{"compound": "cubic Ga12RuY4", "space_group": "Im-3m", "method": "r²SCAN", "colour CIELAB (L*)": 79, "colour CIELAB (a*)": 3, "colour CIELAB (b*)": 0.00, "colour CIELAB (C*)": 3}
{"compound": "Sr2MgAl7", "space_group": "P-4m2", "method": "r²SCAN", "elastic constant (C11) [GPa]": 92.4, "elastic constant (C12) [GPa]": 34.8, "elastic constant (C13) [GPa]": 28.2, "elastic constant (C33) [GPa]": 126, "elastic constant (C44) [GPa]": 42.5, "elastic constant (C66) [GPa]": 36.6}